First-principles data

compound; symmetry; case; functional; remark; result
Al2O3 on the cation-terminated (001) face of In0.5Ga0.5As; -; "As atom (bonded to 1 Si at 2.41 Å, 1 Ga at 2.61 Å and 2 In at 2.67 to 2.73 Å; bonded to the added Si; 1.9 Å into the In0.5Ga0.5As from the interface) at a Ga dangling bond (backed by two As and one O) with Si in place of the Ga (charge +2; 0.9 Å into the In0.5Ga0.5As from the interface) in a stack"; PBEsol ΔSCF on HSE06 geometries; "atoms' shifts narrowly missed their lab check; one small model of the interface; the alloy is an ordered stand-in; includes a wider rearrangement of the stack; the defect has rebonded away from its first site"; "As 3d core-level shift relative to the same atom in the defect-free structure 0.78 eV; initial-state As 3d binding energy shift relative to the same atom in the defect-free structure 0.90 eV; final-state contribution to the As 3d core-level shift relative to the same atom without the defect -0.12 eV"
zinc-blende CdTe; F-43m, #216; As-As pair (AsTe–AsTe), charge +2, atom: As with 1 As at 2.45 Å, 2 Cd at 2.63 to 2.86 Å and 1 Te at 2.71 Å, part of the defect; PBEsol ΔSCF on r2SCAN geometries; "such values missed their lab check; less sure, as charge may have moved towards the hole"; As 3d core-level binding energy shift relative to substitutional As on the Te site in charge state -1 1.94 eV
zinc-blende GaAs; F-43m, #216; Si-Si pair (SiGa–SiAs), charge 0, atom: As with 1 Si at 2.40 Å and 3 Ga at 2.48 to 2.49 Å, 2.4 Å from the defect; r2SCAN ΔSCF; "such values missed their lab check; one k-point can split like atoms by about 0.3 eV"; "EB(As 3d) − EB(As 3d, perfect crystal) 0.31 eV; As 3d initial-state CLS vs. defect-free bulk 0.32 eV; final-state contribution to the As 3d core-level shift relative to the perfect crystal -0.01 eV"
cubic BAs; F-43m, #216; Si-As pair (SiB–AsB), charge -1, atom: As with 4 As at 2.38 to 2.72 Å and 1 Si at 2.52 Å, part of the defect; HSE06 ΔSCF on r2SCAN geometries; "such values missed their lab check; one k-point can split like atoms by about 0.3 eV"; EB(As 3d) − EB(As 3d, perfect crystal) -1.44 eV